Calculated properties

[GGA-PBEsol] Cu2CdSnTe4 (#25): formation energy = -0.15 eV per atom
[SevenNet-l3i5 (machine-learned potential)] Ca2MgAuN (#123): formation energy = -0.72 eV per atom